DFT results

tetragonal V2Ga (No. 139) by PBEsol -> Debye temperature (elastic) 504.8 K
Sc2SbS (R-3m) by HSE06 -> Debye temperature (elastic) 403.0 K
rhombohedral Pb3ZnS3Te (No. 160) by PBEsol -> Debye temperature (elastic) 156.2 K
orthorhombic copper germanium selenide (No. 36) by PET-MAD-S 1.6 (machine-learned potential) -> Debye temperature (elastic) 255.1 K [experimental value: Cu2GeSe3 (tetragonal): Debye temperature = 168 K (300 K)]
monoclinic ordered BeCdSe0.5S1.5 (No. 6) by PBEsol -> Debye temperature (elastic) 328.0 K
tetragonal NaLi2AuI4 (No. 121) by WC -> Debye temperature (elastic) 70.75 K
orthorhombic W2PtAg (No. 38) by PBEsol -> Debye temperature (elastic) 298.7 K
trigonal ordered In0.25Ga0.75Sb0.5As0.5 (No. 156) by PBEsol -> Debye temperature (elastic) 260.1 K
orthorhombic ordered AlP0.2As0.6Sb0.2 (No. 44) by PET-MAD-S 1.6+D3(BJ) (machine-learned potential) -> Debye temperature (elastic) 374.4 K
tetragonal B3N2P (No. 119) by vdW-DF3-opt1 -> Debye temperature (elastic) 1445 K
ZnCdSn3O8 (Cm) by PBEsol -> Debye temperature (elastic) 293.5 K
TiNi5 (Cmmm) by PBEsol -> Debye temperature (elastic) 496.9 K
orthorhombic VRh2Ir (No. 40) by PBEsol -> Debye temperature (elastic) 486.7 K
tetragonal ScZrCu2 (No. 99) by HSE06 -> Debye temperature (elastic) 331.8 K
tetragonal Al6P2As3Sb (No. 115) by PBEsol -> Debye temperature (elastic) 391.9 K
rhombohedral MgScSe2 (No. 166) by HSE06 -> Debye temperature (elastic) 376.2 K
monoclinic PbSiS2Se2 (No. 5) by LDA (remark: doubtful: it relaxed to a cell whose proportions differ from the given one's by over 8%) -> Debye temperature (elastic) 173.7 K
WZrSi2 (P21/m) by PBEsol -> Debye temperature (elastic) 450.9 K
tetragonal PtAg3 (No. 123) by PBEsol -> Debye temperature (elastic) 239.6 K
orthorhombic Al3B2As5 (No. 44) by PET-OMat-S+D3(BJ) (machine-learned potential) -> Debye temperature (elastic) 454.8 K
tetragonal Zr2InSn (No. 123) by HSE06 -> Debye temperature (elastic) 241.0 K
orthorhombic Ni2CuIn (No. 47) by SevenNet-0 (machine-learned potential) -> Debye temperature (elastic) 254.5 K
orthorhombic Nb2PdSi2 (No. 71) by PBEsol -> Debye temperature (elastic) 514.1 K
TiSi2C3 (Pmm2) by PBEsol -> Debye temperature (elastic) 746.9 K